First-principles data

We ran optB88-vdW on a neutral vacant In site (Va$_{\mathrm{In}}$) in In$_2$GaAlO$_6$ (space group P$\bar{6}$m2, No. 187) (30-atom host supercell) and found that its cell spin magnetic moment is 2.998 Bohr magnetons and its largest on-site spin moment is 0.294 Bohr magnetons.
When a F-for-O substitution (F$_{\mathrm{O}}$) (site 2 of 3) in θ-Al$_2$O$_3$ (5.56% F doping) is calculated with PW91, the cell spin magnetic moment is 1 Bohr magnetons and the largest on-site spin moment is 0.271 Bohr magnetons.
We ran PBE+D3(BJ) on a Fe-for-Mo substitution (Fe$_{\mathrm{Mo}}$) (next to 4 S and 2 Se) in Mo$_2$S$_3$Se (space group P$\bar{1}$, No. 2) (1 out of 8) and found that its cell spin magnetic moment is 2.006 Bohr magnetons and its largest on-site spin moment is 1.731 Bohr magnetons.
We ran HSE06 on a neutral vacant Mo site (Va$_{\mathrm{Mo}}$) (site 1 of 2) in WMo$_3$S$_8$ (space group P$\bar{6}$m2, No. 187) (48-atom host supercell) (remark: doubtful: the moment doesn't fit the electron count, so bands are partly filled on this k-mesh) and found that its cell spin magnetic moment is 1.5 Bohr magnetons and its largest on-site spin moment is 0.187 Bohr magnetons.
When a neutral Se vacancy in Pb4S3Se (space group R-3m) (32-atom cell) is calculated with HSE06 (remark: doubtful), the cell spin magnetic moment is 0.029 Bohr magnetons.
When a Bi-for-Sn substitution (Bi$_{\mathrm{Sn}}$) in chalcopyrite ZnSnP$_2$ (1 out of 8) is calculated with PBEsol (remark: doubtful), the cell spin magnetic moment is 0.090 Bohr magnetons and the largest on-site spin moment is 0.008 Bohr magnetons.
We ran PBE on a neutral vacant Te site (Va$_{\mathrm{Te}}$) (site 6 of 6) in MgMnTe$_2$ (space group P3m1, No. 156) (36-atom host supercell) and found that its cell spin magnetic moment is 45 Bohr magnetons and its largest on-site spin moment is 4.307 Bohr magnetons.
When a C-for-N substitution (C$_{\mathrm{N}}$) (next to 3 Al and 1 Ga) in InGa$_3$Al$_2$N$_6$ (space group Cm, No. 8) (1 out of 18) is calculated with r²SCAN, the cell spin magnetic moment is 1 Bohr magnetons and the largest on-site spin moment is 0.348 Bohr magnetons.
When a neutral vacant La site (Va$_{\mathrm{La}}$) (7-fold site) in orthorhombic La$_2$Ti$_2$O$_7$ (space group Cmc2$_1$, No. 36) (44-atom host supercell) is calculated with r2SCAN+D3(BJ)-ATM, the cell spin magnetic moment is 3 Bohr magnetons and the largest on-site spin moment is 0.671 Bohr magnetons.
When a neutral Pb vacancy (next to 3 Br and 3 I) in Pb2BrI3 (space group P3m1) (24-atom cell) is calculated with PBE+D3, the cell spin magnetic moment is 0.000 Bohr magnetons and the largest on-site spin moment is 0.000 Bohr magnetons.
When neutral Ge on the As site (Ge$_{\mathrm{As}}$) in Ge$_2$As$_2$Te$_5$ (space group P$\bar{3}$m1, No. 164) (36-atom host supercell) is calculated with LDA (remark: doubtful), the cell spin magnetic moment is 0.000 Bohr magnetons and the largest on-site spin moment is 0.000 Bohr magnetons.
We ran PBE+D3(BJ) on a Sb-for-S substitution (Sb$_{\mathrm{S}}$) (site 2 of 2) in SnPtS$_2$Se$_2$ (space group P3m1, No. 156) (1 out of 8) (remark: doubtful) and found that its cell spin magnetic moment is 0.415 Bohr magnetons and its largest on-site spin moment is 0.026 Bohr magnetons.
We ran LAK on a neutral vacant Ca site (Va$_{\mathrm{Ca}}$) in CaNi$_2$O$_4$ (space group C2/c, No. 15) (28-atom host supercell) and found that its cell spin magnetic moment is 6 Bohr magnetons and its largest on-site spin moment is 0.931 Bohr magnetons.
When Sn substituting for Al in wurtzite AlN (space group P63mc) (1 in 24) is calculated with mBJ, the cell spin magnetic moment is 1 Bohr magnetons and the largest on-site spin moment is 0.175 Bohr magnetons.
When a neutral vacant Hf site (Va$_{\mathrm{Hf}}$) (next to 2 S and 4 Se) in HfSSe (space group P2/m, No. 10) (24-atom host supercell) is calculated with PBE (remark: doubtful: the moment doesn't fit the electron count, so bands are partly filled on this k-mesh), the cell spin magnetic moment is 1.204 Bohr magnetons and the largest on-site spin moment is 0.285 Bohr magnetons.
When a Pb-for-Al substitution (Pb$_{\mathrm{Al}}$) in ScAlO$_3$ (space group R32, No. 155) (1 out of 8) is calculated with PBEsol, the cell spin magnetic moment is 1 Bohr magnetons and the largest on-site spin moment is 0.143 Bohr magnetons.